First-principles data

compound & symmetry & theory & mean density of states in a window of roughly ±0.2 eV centred on EF [states/eV per atom] \\
\hline
LaCuAuGa2 & I-4m2 & hybrid DFT (HSE06) & 0.446 \\